Computed values

An O atom (in a molecule with no bond to the surface; bonded to H and P; donating an H bond to O; one of 2 alike) of intact adsorbed BuPO3H2 on CH3-functionalized a-SiO2 with 4.1 Si-CH3 sites per nm² (θ = 0.69 nm⁻²) was studied in r2SCAN ΔSCF on r2SCAN+rVV10 geometries (remark: its lab check passed, but had no case like this; one small patch, and a learned potential made the glass), where its core-level O 1s binding energy (from the vacuum level of the adsorbate-free surface, calibrated to one measured line) equals 537.83 eV, its core-level O 1s binding-energy shift (relative to the substrate's own line) equals 0.50 eV, its initial-state part of the O 1s shift (relative to the substrate's own line) equals 0.07 eV and its final-state (screening) part of the O 1s shift (relative to the substrate's own line) equals 0.43 eV.